crystal  symmetry  method  result
ScTi₂TaC₄  No. 139  r2SCAN  calculated band gap with spin-orbit coupling 0.00 eV
Y₃Rh₇Cu₂  No. 166  r2SCAN  bulk modulus 169 GPa